DFT results

MACE-MPA-0 (machine-learned potential) gives BaIrPdO₆ (barium iridium palladium oxide) in #149 (-0.8% (0001) biaxial strain) a ΔE vs. the undeformed cell of 1.049 meV/atom and a ⟨σ_∥⟩ (tension positive) of -1.332 GPa.
PET-OMAD-S (machine-learned potential) predicts that AlIn₄PAs₄ in #44 (under uniaxial strain of +3% in the [100] direction) has a ΔE vs. the undeformed cell of 5.326 meV/atom and an axial stress under uniaxial loading (tensile positive) of 2.114 GPa.
PET-OMAD-S (machine-learned potential) predicts that InGa₃As₄ (indium gallium arsenide) in #25 (+0.5% (010) biaxial strain) has a ΔE vs. the undeformed cell of 0.437 meV/atom and a ⟨σ_∥⟩ (tension positive) of 0.596 GPa.
DFT (r2SCAN) predicts that C in Fd-3m (+3.38% shear strain between [001] and [110]) has a ΔE vs. the undeformed cell of 11.80 meV/atom and a τ of 19.82 GPa.